Calculated properties

crystal & space group & system & theory & result \\
\hline
BiSb3Se6 & P21/m, monoclinic & - & AMSET without the carriers' screening of phonons (r2SCAN's bands fitted to HSE06's, with spin-orbit coupling) & POP share of the total electron scattering rate at 600 K (pure crystal) 93 %; best-to-worst-axis S²σ ratio at 600 K from AMSET, at the electron concentration that maximizes the best-axis S²σ 12.1; AMSET power factor at 600 K and optimal electron doping along the most favourable axis 10.2 μW/(cm K²); σ (AMSET, ne = 10¹⁹ cm⁻³, T = 600 K) 31 S/cm; μn from AMSET at 600 K and 10¹⁹ electrons/cm³ 19 cm2/V·s \\
Mg2TeSe & R3m, rhombohedral & - & AMSET without the carriers' screening of phonons (r2SCAN's bands fitted to HSE06's, with spin-orbit coupling) & POP share of the total electron scattering rate at 600 K (pure crystal) 97 %; best-to-worst-axis S²σ ratio at 600 K from AMSET, at the electron concentration that maximizes the best-axis S²σ 1.0; AMSET power factor at 600 K and optimal electron doping along the most favourable axis 3.3 μW/(cm K²); σ (AMSET, ne = 10¹⁹ cm⁻³, T = 600 K) 76 S/cm; μn from AMSET at 600 K and 10¹⁹ electrons/cm³ 47 cm2/V·s \\
Sc2SeS2 & Immm, orthorhombic & - & AMSET without the carriers' screening of phonons (r2SCAN's bands fitted to HSE06's, with spin-orbit coupling) & POP share of the total electron scattering rate at 600 K (pure crystal) 98 %; best-to-worst-axis S²σ ratio at 600 K from AMSET, at the electron concentration that maximizes the best-axis S²σ 1.7; AMSET power factor at 600 K and optimal electron doping along the most favourable axis 19.8 μW/(cm K²); σ (AMSET, ne = 10¹⁹ cm⁻³, T = 600 K) 26 S/cm; μn from AMSET at 600 K and 10¹⁹ electrons/cm³ 16 cm2/V·s \\
La3Cu3Sb4 & I-43d & - & AMSET without the carriers' screening of phonons (r2SCAN's bands fitted to HSE06's, with spin-orbit coupling) & POP share of the total electron scattering rate at 600 K (pure crystal) 98 %; best-to-worst-axis S²σ ratio at 600 K from AMSET, at the electron concentration that maximizes the best-axis S²σ 1.0; AMSET power factor at 600 K and optimal electron doping along the most favourable axis 38.5 μW/(cm K²); σ (AMSET, ne = 10¹⁹ cm⁻³, T = 600 K) 364 S/cm; μn from AMSET at 600 K and 10¹⁹ electrons/cm³ 225 cm2/V·s \\
gamma-indium(III) selenide & - & - & AMSET without the carriers' screening of phonons (r2SCAN's bands fitted to HSE06's, with spin-orbit coupling) & POP share of the total electron scattering rate at 600 K (pure crystal) 98 %; best-to-worst-axis S²σ ratio at 600 K from AMSET, at the electron concentration that maximizes the best-axis S²σ 1.0; AMSET power factor at 600 K and optimal electron doping along the most favourable axis 4.2 μW/(cm K²); σ (AMSET, ne = 10¹⁹ cm⁻³, T = 600 K) 113 S/cm; μn from AMSET at 600 K and 10¹⁹ electrons/cm³ 71 cm2/V·s \\
CdAlSbS & R3m, rhombohedral & - & AMSET without the carriers' screening of phonons (r2SCAN's bands fitted to HSE06's, with spin-orbit coupling) & POP share of the total electron scattering rate at 600 K (pure crystal) 98 %; best-to-worst-axis S²σ ratio at 600 K from AMSET, at the electron concentration that maximizes the best-axis S²σ 1.4; AMSET power factor at 600 K and optimal electron doping along the most favourable axis 7.4 μW/(cm K²); σ (AMSET, ne = 10¹⁹ cm⁻³, T = 600 K) 147 S/cm; μn from AMSET at 600 K and 10¹⁹ electrons/cm³ 92 cm2/V·s \\
Ag2In2SeS3 & C2, monoclinic & - & AMSET without the carriers' screening of phonons (r2SCAN's bands fitted to HSE06's, with spin-orbit coupling) & POP share of the total electron scattering rate at 600 K (pure crystal) 92 %; best-to-worst-axis S²σ ratio at 600 K from AMSET, at the electron concentration that maximizes the best-axis S²σ 1.1; AMSET power factor at 600 K and optimal electron doping along the most favourable axis 4.7 μW/(cm K²); σ (AMSET, ne = 10¹⁹ cm⁻³, T = 600 K) 157 S/cm; μn from AMSET at 600 K and 10¹⁹ electrons/cm³ 98 cm2/V·s \\
HgBeTe2 & I-42d, tetragonal & temperature: 600, bands: hse06, carriers: electrons, doping: 19 & AMSET without the carriers' screening of phonons (r2SCAN's bands fitted to HSE06's, with spin-orbit coupling) & POP share of the total electron scattering rate at 600 K (pure crystal) 92 %; 1/τ_POP (electrons, pure crystal, 600 K) 122.3 per ps; AMSET-predicted Seebeck coefficient α at 600 K for 10¹⁹ cm⁻³ electron doping -361 μV K⁻¹ \\
Al2SiTe & I-42d & - & AMSET without the carriers' screening of phonons (r2SCAN's bands fitted to HSE06's, with spin-orbit coupling) & POP share of the total electron scattering rate at 600 K (pure crystal) 89 %; best-to-worst-axis S²σ ratio at 600 K from AMSET, at the electron concentration that maximizes the best-axis S²σ 2.1; AMSET power factor at 600 K and optimal electron doping along the most favourable axis 32.8 μW/(cm K²); σ (AMSET, ne = 10¹⁹ cm⁻³, T = 600 K) 90 S/cm; μn from AMSET at 600 K and 10¹⁹ electrons/cm³ 56 cm2/V·s \\
silver metagermanate (Ag2GeO3) & P212121, orthorhombic & - & AMSET without the carriers' screening of phonons (r2SCAN's bands fitted to HSE06's, with spin-orbit coupling) & POP share of the total electron scattering rate at 600 K (pure crystal) 97 %; best-to-worst-axis S²σ ratio at 600 K from AMSET, at the electron concentration that maximizes the best-axis S²σ 1.4; AMSET power factor at 600 K and optimal electron doping along the most favourable axis 3.9 μW/(cm K²); σ (AMSET, ne = 10¹⁹ cm⁻³, T = 600 K) 31 S/cm; μn from AMSET at 600 K and 10¹⁹ electrons/cm³ 19 cm2/V·s \\
Al8SbAs7 & F-43m, cubic & - & AMSET without the carriers' screening of phonons (r2SCAN's bands fitted to HSE06's, with spin-orbit coupling) & POP share of the total electron scattering rate at 600 K (pure crystal) 97 %; best-to-worst-axis S²σ ratio at 600 K from AMSET, at the electron concentration that maximizes the best-axis S²σ 1.0; AMSET power factor at 600 K and optimal electron doping along the most favourable axis 13.9 μW/(cm K²); σ (AMSET, ne = 10¹⁹ cm⁻³, T = 600 K) 150 S/cm; μn from AMSET at 600 K and 10¹⁹ electrons/cm³ 94 cm2/V·s \\
copper aluminum ditelluride (CuAlTe2) & I-42d, tetragonal & temperature: 600, carriers: electrons, doping: 19 & DFT (r2SCAN) & POP share of the total electron scattering rate at 600 K (pure crystal) 85 %; 1/τ_POP (electrons, pure crystal, 600 K) 33.1 per ps; electron deformation potential 6.0 eV; AMSET input high-frequency relative permittivity 8.6; low-frequency dielectric constant used as input to AMSET 10.1; effective polar optical phonon energy 35 meV \\
SrP & P-62m, hexagonal & - & AMSET without the carriers' screening of phonons (r2SCAN's bands fitted to HSE06's, with spin-orbit coupling) & POP share of the total electron scattering rate at 600 K (pure crystal) 95 %; best-to-worst-axis S²σ ratio at 600 K from AMSET, at the electron concentration that maximizes the best-axis S²σ 15.5; AMSET power factor at 600 K and optimal electron doping along the most favourable axis 16.4 μW/(cm K²); σ (AMSET, ne = 10¹⁹ cm⁻³, T = 600 K) 45 S/cm; μn from AMSET at 600 K and 10¹⁹ electrons/cm³ 28 cm2/V·s \\
Y3GaS6 & R3 & - & AMSET without the carriers' screening of phonons (r2SCAN's bands fitted to HSE06's, with spin-orbit coupling) & POP share of the total electron scattering rate at 600 K (pure crystal) 97 %; best-to-worst-axis S²σ ratio at 600 K from AMSET, at the electron concentration that maximizes the best-axis S²σ 1.9; AMSET power factor at 600 K and optimal electron doping along the most favourable axis 7.0 μW/(cm K²); σ (AMSET, ne = 10¹⁹ cm⁻³, T = 600 K) 5 S/cm; μn from AMSET at 600 K and 10¹⁹ electrons/cm³ 3 cm2/V·s \\
sodium phosphide (Na3P) & P63/mmc, hexagonal & - & AMSET without the carriers' screening of phonons (r2SCAN's bands fitted to HSE06's, with spin-orbit coupling) & POP share of the total electron scattering rate at 600 K (pure crystal) 99 %; best-to-worst-axis S²σ ratio at 600 K from AMSET, at the electron concentration that maximizes the best-axis S²σ 1.3; AMSET power factor at 600 K and optimal electron doping along the most favourable axis 3.5 μW/(cm K²); σ (AMSET, ne = 10¹⁹ cm⁻³, T = 600 K) 108 S/cm; μn from AMSET at 600 K and 10¹⁹ electrons/cm³ 68 cm2/V·s \\
AgAlSeS & Cc & - & AMSET without the carriers' screening of phonons (r2SCAN's bands fitted to HSE06's, with spin-orbit coupling) & POP share of the total electron scattering rate at 600 K (pure crystal) 91 %; best-to-worst-axis S²σ ratio at 600 K from AMSET, at the electron concentration that maximizes the best-axis S²σ 1.0; AMSET power factor at 600 K and optimal electron doping along the most favourable axis 4.5 μW/(cm K²); σ (AMSET, ne = 10¹⁹ cm⁻³, T = 600 K) 104 S/cm; μn from AMSET at 600 K and 10¹⁹ electrons/cm³ 65 cm2/V·s \\
MgHg2Se3 & Imm2 & - & AMSET without the carriers' screening of phonons (r2SCAN's bands fitted to HSE06's, with spin-orbit coupling) & POP share of the total electron scattering rate at 600 K (pure crystal) 98 %; best-to-worst-axis S²σ ratio at 600 K from AMSET, at the electron concentration that maximizes the best-axis S²σ 1.1; AMSET power factor at 600 K and optimal electron doping along the most favourable axis 3.2 μW/(cm K²); σ (AMSET, ne = 10¹⁹ cm⁻³, T = 600 K) 192 S/cm; μn from AMSET at 600 K and 10¹⁹ electrons/cm³ 120 cm2/V·s \\
Sr5Cu2O8 & I4/mmm, tetragonal & - & AMSET without the carriers' screening of phonons (r2SCAN's bands fitted to HSE06's, with spin-orbit coupling) & POP share of the total electron scattering rate at 600 K (pure crystal) 99 %; best-to-worst-axis S²σ ratio at 600 K from AMSET, at the electron concentration that maximizes the best-axis S²σ 10.5; AMSET power factor at 600 K and optimal electron doping along the most favourable axis 3.3 μW/(cm K²); σ (AMSET, ne = 10¹⁹ cm⁻³, T = 600 K) 8 S/cm; μn from AMSET at 600 K and 10¹⁹ electrons/cm³ 5 cm2/V·s \\
Ag2MgSiSe3S & Cm, monoclinic & - & AMSET without the carriers' screening of phonons (r2SCAN's bands fitted to HSE06's, with spin-orbit coupling) & POP share of the total electron scattering rate at 600 K (pure crystal) 94 %; best-to-worst-axis S²σ ratio at 600 K from AMSET, at the electron concentration that maximizes the best-axis S²σ 1.1; AMSET power factor at 600 K and optimal electron doping along the most favourable axis 4.5 μW/(cm K²); σ (AMSET, ne = 10¹⁹ cm⁻³, T = 600 K) 106 S/cm; μn from AMSET at 600 K and 10¹⁹ electrons/cm³ 66 cm2/V·s \\
CaHgCd2Se4 & I-42m & - & AMSET without the carriers' screening of phonons (r2SCAN's bands fitted to HSE06's, with spin-orbit coupling) & POP share of the total electron scattering rate at 600 K (pure crystal) 97 %; best-to-worst-axis S²σ ratio at 600 K from AMSET, at the electron concentration that maximizes the best-axis S²σ 1.0; AMSET power factor at 600 K and optimal electron doping along the most favourable axis 2.9 μW/(cm K²); σ (AMSET, ne = 10¹⁹ cm⁻³, T = 600 K) 82 S/cm; μn from AMSET at 600 K and 10¹⁹ electrons/cm³ 51 cm2/V·s \\
CuMg2AlSe4 & I-42m & - & AMSET without the carriers' screening of phonons (r2SCAN's bands fitted to HSE06's, with spin-orbit coupling) & POP share of the total electron scattering rate at 600 K (pure crystal) 95 %; best-to-worst-axis S²σ ratio at 600 K from AMSET, at the electron concentration that maximizes the best-axis S²σ 1.0; AMSET power factor at 600 K and optimal electron doping along the most favourable axis 4.4 μW/(cm K²); σ (AMSET, ne = 10¹⁹ cm⁻³, T = 600 K) 120 S/cm; μn from AMSET at 600 K and 10¹⁹ electrons/cm³ 75 cm2/V·s \\
ZnIn2SnP4 & I-42m & - & AMSET without the carriers' screening of phonons (r2SCAN's bands fitted to HSE06's, with spin-orbit coupling) & POP share of the total electron scattering rate at 600 K (pure crystal) 94 %; best-to-worst-axis S²σ ratio at 600 K from AMSET, at the electron concentration that maximizes the best-axis S²σ 1.2; AMSET power factor at 600 K and optimal electron doping along the most favourable axis 9.8 μW/(cm K²); σ (AMSET, ne = 10¹⁹ cm⁻³, T = 600 K) 515 S/cm; μn from AMSET at 600 K and 10¹⁹ electrons/cm³ 322 cm2/V·s \\
BaIn2Te4 & Cccm, orthorhombic & - & AMSET without the carriers' screening of phonons (r2SCAN's bands fitted to HSE06's, with spin-orbit coupling) & POP share of the total electron scattering rate at 600 K (pure crystal) 99 %; best-to-worst-axis S²σ ratio at 600 K from AMSET, at the electron concentration that maximizes the best-axis S²σ 2.9; AMSET power factor at 600 K and optimal electron doping along the most favourable axis 9.6 μW/(cm K²); σ (AMSET, ne = 10¹⁹ cm⁻³, T = 600 K) 60 S/cm; μn from AMSET at 600 K and 10¹⁹ electrons/cm³ 37 cm2/V·s \\
YScSe3 & Cmcm, orthorhombic & - & AMSET without the carriers' screening of phonons (r2SCAN's bands fitted to HSE06's, with spin-orbit coupling) & POP share of the total electron scattering rate at 600 K (pure crystal) 99 %; best-to-worst-axis S²σ ratio at 600 K from AMSET, at the electron concentration that maximizes the best-axis S²σ 2.3; AMSET power factor at 600 K and optimal electron doping along the most favourable axis 7.9 μW/(cm K²); σ (AMSET, ne = 10¹⁹ cm⁻³, T = 600 K) 25 S/cm; μn from AMSET at 600 K and 10¹⁹ electrons/cm³ 16 cm2/V·s \\
monoclinic Cu2SiS3 & Cc & - & AMSET without the carriers' screening of phonons (r2SCAN's bands fitted to HSE06's, with spin-orbit coupling) & POP share of the total electron scattering rate at 600 K (pure crystal) 80 %; best-to-worst-axis S²σ ratio at 600 K from AMSET, at the electron concentration that maximizes the best-axis S²σ 2.3; AMSET power factor at 600 K and optimal electron doping along the most favourable axis 8.3 μW/(cm K²); σ (AMSET, ne = 10¹⁹ cm⁻³, T = 600 K) 76 S/cm; μn from AMSET at 600 K and 10¹⁹ electrons/cm³ 47 cm2/V·s \\
Ca3SnSe4 & P4/mmm & - & AMSET without the carriers' screening of phonons (r2SCAN's bands fitted to HSE06's, with spin-orbit coupling) & POP share of the total electron scattering rate at 600 K (pure crystal) 97 %; best-to-worst-axis S²σ ratio at 600 K from AMSET, at the electron concentration that maximizes the best-axis S²σ 318.8; AMSET power factor at 600 K and optimal electron doping along the most favourable axis 9.2 μW/(cm K²); σ (AMSET, ne = 10¹⁹ cm⁻³, T = 600 K) 69 S/cm; μn from AMSET at 600 K and 10¹⁹ electrons/cm³ 43 cm2/V·s \\
delafossite copper gallium oxide & - & - & AMSET without the carriers' screening of phonons (r2SCAN's bands fitted to HSE06's, with spin-orbit coupling) & POP share of the total electron scattering rate at 600 K (pure crystal) 93 %; best-to-worst-axis S²σ ratio at 600 K from AMSET, at the electron concentration that maximizes the best-axis S²σ 1.5; AMSET power factor at 600 K and optimal electron doping along the most favourable axis 4.8 μW/(cm K²); σ (AMSET, ne = 10¹⁹ cm⁻³, T = 600 K) 38 S/cm; μn from AMSET at 600 K and 10¹⁹ electrons/cm³ 24 cm2/V·s \\
NaCl-type cadmium sulphide & - & - & AMSET without the carriers' screening of phonons (r2SCAN's bands fitted to HSE06's, with spin-orbit coupling) & POP share of the total electron scattering rate at 600 K (pure crystal) 99 %; best-to-worst-axis S²σ ratio at 600 K from AMSET, at the electron concentration that maximizes the best-axis S²σ 1.0; AMSET power factor at 600 K and optimal electron doping along the most favourable axis 10.6 μW/(cm K²); σ (AMSET, ne = 10¹⁹ cm⁻³, T = 600 K) 67 S/cm; μn from AMSET at 600 K and 10¹⁹ electrons/cm³ 42 cm2/V·s \\
Be2Sn2As3P & C2, monoclinic & - & AMSET without the carriers' screening of phonons (r2SCAN's bands fitted to HSE06's, with spin-orbit coupling) & POP share of the total electron scattering rate at 600 K (pure crystal) 91 %; best-to-worst-axis S²σ ratio at 600 K from AMSET, at the electron concentration that maximizes the best-axis S²σ 1.0; AMSET power factor at 600 K and optimal electron doping along the most favourable axis 42.6 μW/(cm K²); σ (AMSET, ne = 10¹⁹ cm⁻³, T = 600 K) 143 S/cm; μn from AMSET at 600 K and 10¹⁹ electrons/cm³ 89 cm2/V·s \\
wurtzite-stannite Cu2CdSiS4 & - & - & AMSET without the carriers' screening of phonons (r2SCAN's bands fitted to HSE06's, with spin-orbit coupling) & POP share of the total electron scattering rate at 600 K (pure crystal) 92 %; best-to-worst-axis S²σ ratio at 600 K from AMSET, at the electron concentration that maximizes the best-axis S²σ 1.8; AMSET power factor at 600 K and optimal electron doping along the most favourable axis 6.1 μW/(cm K²); σ (AMSET, ne = 10¹⁹ cm⁻³, T = 600 K) 92 S/cm; μn from AMSET at 600 K and 10¹⁹ electrons/cm³ 57 cm2/V·s \\
KNaTe & Pnma, orthorhombic & - & AMSET without the carriers' screening of phonons (r2SCAN's bands fitted to HSE06's, with spin-orbit coupling) & POP share of the total electron scattering rate at 600 K (pure crystal) 99 %; best-to-worst-axis S²σ ratio at 600 K from AMSET, at the electron concentration that maximizes the best-axis S²σ 1.1; AMSET power factor at 600 K and optimal electron doping along the most favourable axis 1.8 μW/(cm K²); σ (AMSET, ne = 10¹⁹ cm⁻³, T = 600 K) 33 S/cm; μn from AMSET at 600 K and 10¹⁹ electrons/cm³ 21 cm2/V·s \\
MgCd3Se4 & P-43m & - & AMSET without the carriers' screening of phonons (r2SCAN's bands fitted to HSE06's, with spin-orbit coupling) & POP share of the total electron scattering rate at 600 K (pure crystal) 96 %; best-to-worst-axis S²σ ratio at 600 K from AMSET, at the electron concentration that maximizes the best-axis S²σ 1.0; AMSET power factor at 600 K and optimal electron doping along the most favourable axis 3.5 μW/(cm K²); σ (AMSET, ne = 10¹⁹ cm⁻³, T = 600 K) 130 S/cm; μn from AMSET at 600 K and 10¹⁹ electrons/cm³ 81 cm2/V·s \\